{"formula": "monoclinic InAlO3", "sg": "#8", "xc": "DFT-LDA", "average volume per atom [Å3/atom]": 11}